Simulation summary

tantalum tungsten molybdenum oxide Ta2WMoO11 (R3m), 2D sheet, 2 layers by HLE17 → electron effective mass 0.66 mₑ
NiC4N2H8O4 (C2/m), 2D sheet, 2 layers by r2SCAN+rVV10 → electron effective mass 2.83 mₑ
Ba2Ca7Se3Te6 (Cm) by PBEsol (remark: doubtful) → electron effective mass 0.35 mₑ
Be2Ge2PSbAs2 (C2) by LDA (remark: doubtful: the gap is so narrow that the bands may be inverted) → electron effective mass 0.29 mₑ
hafnium platinum selenide Hf3Pt2Se10 (C2/m), 2D sheet, 2 layers by GAM → electron effective mass 0.70 mₑ
ZrSnPtSe4S2 (Cm) by MS1 → electron effective mass 0.82 mₑ
scandium bismuth sulfide Sc3BiS6 (P2_1/m) by PBEsol → electron effective mass 1.07 mₑ
MgHgZn2Te4 (I-4) by LDA → electron effective mass 0.07 mₑ
Cd2SiGeO6 (R3) by AM05 → electron effective mass 0.22 mₑ
LuCuO3 (Pnma) by r2SCAN → electron effective mass 1.21 mₑ
calcium mercury bromide Ca2HgBr6 (C2/m), 2D sheet, 4 layers by rVV10 → electron effective mass 0.40 mₑ
Ca6Si2NF (Fm-3m) by r2SCAN+SOC → electron effective mass 0.09 mₑ
rubidium palladium hydride Rb2PdH2 (I4/mmm) by rSCAN → electron effective mass 0.36 mₑ
InGa2TeSe2 (Cm), 2D sheet, 2 layers by HSE06+D3(BJ) → electron effective mass 0.16 mₑ
Bi2SSeI2 (Pm), 2D sheet, 2 layers by rVV10 → electron effective mass 0.22 mₑ
Cu2HfSe3 (P21/m) by HSE06+D3(BJ) → electron effective mass 0.50 mₑ